r2SCAN+D3(BJ) predicts that ReSSe (Pm, No. 6) has a density of states N(E) averaged over approximately EF ± 0.4 eV of 0.279 states/eV per atom.
DFT-r2SCAN predicts that ZnGaAlS₄ (I4̄, No. 82) ((001) biaxial strain, ε = +1.2%) has a theoretical direct band gap of 3.447 eV.
BEEF-vdW predicts that IrCu4Ag (P3m1) (+1% uniaxial strain along [11-20]) has an E_strain of 0.423 meV per atom and a stress along the uniaxial loading direction (positive for tension) of 1.163 GPa.
PET-OMat-S (machine-learned potential) gives In₃Ga₄SbAs₆ (Cm, No. 8) ((001) biaxial strain, ε∥ = +2%, ε⊥ = 0) an E_strain of 8.039 meV per atom and an average of the two in-plane principal stresses (tension taken as positive) of 2.272 GPa.
SevenNet-0 (machine-learned potential) gives Mn₅Ni (Amm2, No. 38) (uniaxial strain ∥ [010]: +1%) an E_strain of 0.581 meV per atom and a stress along the uniaxial loading direction (positive for tension) of 1.655 GPa.
MS0 gives Pd₄Ni (I4/mmm, No. 139) a net magnetization of 0.48 μ_B/atom.
DFT-r2SCAN predicts that Ta16Cu2Au2AlGa3 (I422) (at 3 GPa) has a density of states N(E) averaged over approximately EF ± 0.4 eV of 0.602 states/eV per atom.
DFT-HSE06 gives NbCoCu4 (F-43m) (on the lattice of NbIrCu4) a net magnetization of 0.21 μ_B/atom.
DFT-PBEsol gives Cr₂BiTe₆ (P3̄1m, No. 162) (spins antiparallel between neighbouring (112̄0) planes) a net magnetization of 0.00 μ_B/atom.
SCAN+rVV10 gives Pd₂AuSn (P4/mmm, No. 123) an atomic volume of 16.5 Å3/atom.
PET-MAD-S 1.6 (machine-learned potential) gives In₅Ga₃Sb₄As₄ (R3m, No. 160) an atomic volume of 29.5 Å3/atom.
PET-OMat-S (machine-learned potential) predicts that Na₂ZnSnTe₄ (I4̄, No. 82) has a ΔHf of -0.55 eV per atom.